Computed values

Formula & Functional & Remark & Total energy per atom referenced to the hexagonal diamond (lonsdaleite) phase [meV/atom] \\
\hline
silicon-III & revPBE & doubtful: it includes the strain energy of another functional's geometry & 159.4 \\